Computed values

[HSE] Pt2NiSi4 in R-3m, (11-20) surface, 5.7 Å film: calculated band gap Eg = 0.0 eV
[HISS] PtTiTe4 in P-3m1, As dopant on a Te site (next to 3 Ti), 1 in 16 (remark: doubtful): near-Fermi-level density of states (DOS, window half-width ≈ 0.4 eV) = 0.133 states/eV per atom
[r2SCAN0] HCuTlSO5 in P21/m: calculated HOMO-LUMO gap = 5.181 eV, max. atomic spin moment ms = 0.802 Bohr magnetons
[GGA-PBEsol] CaCu4As2 in R-3m, Hg substituting for Cu (next to 4 As and 6 Cu), 1 in 16: near-Fermi-level density of states (DOS, window half-width ≈ 0.4 eV) = 0.203 states/eV per atom
[HSE] HfPd2 in I4/mmm: calculated band gap Eg = 0.0 eV
[HSE] ordered RbAuSe0.5Te0.5 in Amm2: formation energy = -0.8 eV per atom
[SCAN+rVV10] CsAuClF2 in C2/m, (010) surface, 9.8 Å film: calculated band gap Eg = 1.5 eV
[GGA-PBEsol] Ga2Se2Te in I41md, Sn substituting for Ga, 1 in 16: calculated largest eigenvalue gap in the neighborhood of the Fermi level = 0.620 eV, calculated HOMO-LUMO gap = 0.000 eV
[r²SCAN] NiRu2Mo3 (11-20) surface in P-6m2, 4.1 Å film: E_surf = 2.7 J m⁻²
[r²SCAN] Ga3AgPt2Pd2La2 in I212121 (remark: doubtful: it includes the strain energy of another functional's geometry): E_mix (ref. La2Pd4AgGa3 and La2Pt4AgGa3, both P-4m2) = -8.365 meV/atom
[GGA-PBEsol] Ni2Y5Te in Fmmm, Se dopant on a Te site, 1 in 4: unit-cell edge length a = 10.67 Å, b lattice parameter = 10.68 Å, unit-cell edge length c = 13.07 Å, ⟨d⟩ from the doped site to its 10 NNs = 3.192 Å, relative variation of the volume per atom = -1.169 %
[r²SCAN] G-phase Al12Mn, Co dopant on a Mn site, 1 in 4: unit-cell edge length a = 7.414 Å, ⟨d⟩ from the doped site to its 12 NNs = 2.656 Å, relative variation of the volume per atom = -0.051 %